Substitutional magnesium on the aluminum site (Mg(Al)) in theta-aluminum oxide (most stable geometry for each charge state) was studied in HSE06 (remark: not checked against measurements), where its algebraically smallest eigenvalue of Pij, the elastic dipole tensor, in the -1 charge state with EF at the valence-band edge (positive if the crystal expands) equals 6.0 eV, its middle principal elastic dipole moment at charge -1, Fermi level at VBM (sign convention: positive expands the crystal) equals 6.1 eV and its largest principal value of the elastic dipole tensor in charge state -1 with the Fermi level at the VBM (positive for lattice expansion) equals 8.4 eV.